{"compound": "CuMg14AlO16", "space_group": "P4/mmm", "method": "DFT (r2SCAN)", "me* in the ab plane [m_e]": 0.37, "electron effective mass along [001] [m_e]": 0.36}
{"compound": "Ra2LaPaO6", "space_group": "#12", "method": "r2SCAN shifted to the HSE06 gap + spin-orbit coupling", "refractive index along the b axis at 589 nm": 1.98, "n (λ = 589 nm, E nearly ⊥ bc)": 1.98, "n(589 nm) at 5° from c": 1.99}